Simulation summary

the reaction Ru(Me-amd)2(CO)2* + H* → Ru(Me-amd)(CO)2* + HMe-amd* on Al-terminated RuAl(100), HMe-amd: N,N'-dimethylacetamidine, Me-amd: N,N'-dimethylacetamidinate by RPBE//rev-vdW-DF2 (remark: this method puts whole depositions too far uphill) -> energy of reaction with all species adsorbed separately -2.48 eV
Al(CH3)2ClI(ads) → Al(CH3)ClI(ads) + CH3(ads) on Al-terminated theta-CuAl2(001) by optB88-vdW//rev-vdW-DF2 (remark: this method puts whole depositions too far uphill) -> energy of reaction with all species adsorbed separately -0.27 eV
CHNH* dissociation to HCN* + H* at the (111) surface of copper by rev-vdW-DF2 (remark: not checked against measurements) -> energy of reaction with all species adsorbed separately 0.31 eV
cyclo[C(C(CH2)(CH3))CHCHC(CH3)CHCH]* + O* → cyclo[C(C(CH)(CH3))CHCHC(CH3)CHCH]* + OH* on Ru(10-11) by r2SCAN+rVV10//rev-vdW-DF2 (remark: not checked against measurements) -> energy of reaction with all species adsorbed separately 0.36 eV
Al(CH3)I2(a) → AlI2(a) + CH3(a) at the Al-terminated Al3Ti(110) surface by RPBE//rev-vdW-DF2 (remark: this method puts whole depositions too far uphill) -> energy of reaction with all species adsorbed separately 0.13 eV
conversion of surface-bound cyclo[CCH(O)CH2CH2CCHCHCH] to cyclo[C(O)CCHCHCHCCH2CH2] by O adatoms, with OH* as co-product, on Rh(211) by optB88-vdW//rev-vdW-DF2 (remark: not checked against measurements) -> energy of reaction with all species adsorbed separately -0.33 eV
the reaction CF2* → CF* + F* on W(110) by RPBE//rev-vdW-DF2 (remark: not checked against measurements) -> energy of reaction with all species adsorbed separately -2.46 eV
OH-terminated a-MoO3 (4.1 OH/nm²) as a model for molybdenum native oxide, reaction [C4H9S]* + HfCl4 → Cl* + [C4H9S]HfCl3 at a full inhibitor layer of butanethiol (bound by BuSH + OH* → C4H9S* + H2O; 4.1 per nm²), less one molecule per cell,, in-plane cell area 1.46 nm² by optB88-vdW//r2SCAN+rVV10 (remark: not checked against measurements; one patch of a glass that a learned potential made) -> reaction energy to the fully separated products, referenced to the separated reactants 0.88 eV
NH3* + Cl* → NH2* + HCl* on γ-TiAl(110) (Al termination) by RPBE//rev-vdW-DF2 (remark: not checked against measurements) -> energy of reaction with all species adsorbed separately 0.99 eV
the reaction H2O* + O* → 2 OH* on Al/Co-terminated CoAl(110) by r2SCAN+rVV10//rev-vdW-DF2 (remark: not checked against measurements; the slab's lower magnetic state isn't used) -> energy of reaction with all species adsorbed separately -0.85 eV
H-covered Si(001)-2×1, strained by −1.5% in its plane, reaction H* + H* → H2(g) (recombinative desorption) at the two atoms of one dimer (Si-H and Si-H), in-plane supercell area 2.29 nm² by RPBE//r2SCAN+rVV10 (remark: not checked against measurements) -> ΔE to the non-interacting products (reaction energy) 1.83 eV, reaction energy with products still adsorbed 1.84 eV, desorption energy E_des (gaseous product) -0.01 eV
the reaction MoH2Cp2* → MoH2(cyclo[CCHCHCHCH])(Cp)* + H* on Mo/N-terminated β-Mo2N(001) by r2SCAN+rVV10//rev-vdW-DF2 (remark: this method puts whole depositions too far uphill) -> energy of reaction with all species adsorbed separately -0.24 eV